Computed values

compound & symmetry & case & functional & DOS within ~0.4 eV of E_F [states/eV per atom] \\
\hline
Y₈As₄PSe₃ & No. 166 & neutral V(Se), 32-atom cell & DFT-LDA & 0.324 \\